TaPt2Ni (space group Pmmn), (100) surface, 11.0 Å film by r2SCAN+rVV10 => vacuum work function 5.08 eV
Ti3MoRh2 (space group P4/mmm), (110) surface, 8.8 Å film by LDA => vacuum work function 4.13 eV
CdZnSnSe₄ (space group I4̄, no. 82), neutral missing Sn atom, calculated in a cell of 35 atoms by DD-RSH-CAM (remark: doubtful) => theoretical widest band gap in the vicinity of the Fermi level 1.102 eV
SrPdAgAs₂ (space group P4/nmm, no. 129), (100) surface plane, 6.6 Å thick film by r2SCAN+D3(BJ)-ATM => surface energy per unit area 1.05 J/m^2
ordered Mg₀.₂₅Cd₀.₂₅Hg₀.₅Se (space group P4mm, no. 99) by r²SCAN => density of states N(E) averaged over approximately EF ± 0.4 eV 0.331 states/eV per atom
TiNbMoCo (space group Imm2), (010) surface, 6.4 Å film by r²SCAN => density of states N(E) averaged over approximately EF ± 0.2 eV 1.269 states/eV per atom
In₅AlAs₂Sb₄ (space group Pm, no. 6), Pb substituting for In (site 1 of 5), substituted fraction x = 1/10 by HSE => theoretical HOMO-LUMO gap 0.000 eV
1T-ZrTe2 (space group P-3m1), Ti substituting for Zr, 1 in 9 by r2SCAN+D3(BJ) => density of states N(E) averaged over approximately EF ± 0.4 eV 0.278 states/eV per atom
Mo3Se4 (space group R-3), W substituting for Mo, 1 in 12 by r²SCAN => unit cell dimension a 9.779 Å, c 11.35 Å, average nearest-neighbor distance at the 9-coordinate dopant site 2.640 Å, volume change per atom -0.097 %
CoPdNi (space group C2/m, no. 12), (100) surface plane, 10.6 Å thick film by HSE => density of states N(E) averaged over approximately EF ± 0.2 eV 0.289 states/eV per atom, electron spin polarization in an energy window around EF -21.58 %, max. atomic spin moment ms 2.269 Bohr magnetons
GeS₂ (space group I4̄2d, no. 122), I substituting for S, substituted fraction x = 1/20 by GGA-PBEsol => ΔE_sub 1.23 eV
ScPtAg (space group P4/nmm, no. 129), (001) surface plane, 8.7 Å thick film by r²SCAN => vacuum work function 4.58 eV
Cr₄Fe (space group C2/m, no. 12), (010) surface plane, 8.0 Å thick film by r²SCAN (remark: doubtful) => total magnetic moment per atom 0.40 Bohr magnetons per atom
ScIn₂N₃ (space group Cc, no. 9), Mg substituting for In (site 2 of 2), substituted fraction x = 1/12 by HISS (remark: doubtful) => net magnetic moment of the simulation cell (spin only) 1 Bohr magnetons
HfNi₁₂Al₃ (space group P4/mmm, no. 123) by MS-B86bl => density of states N(E) averaged over approximately EF ± 0.4 eV 0.564 states/eV per atom, electron spin polarization in an energy window around EF -40.97 %, max. atomic spin moment ms 0.338 Bohr magnetons
Rb₃NbS₂Te₂ (space group Fmm2, no. 42) by HSE => polycrystalline shear modulus in the Voigt-Reuss-Hill approximation 5.46 GPa, Hill Young's modulus EH 14.28 GPa, Poisson's ratio (Voigt–Reuss–Hill average) 0.307, aggregate compressional wave velocity VP 2.369 km/s, polycrystalline shear wave velocity 1.251 km/s, Debye temperature from elastic constants 122.0 K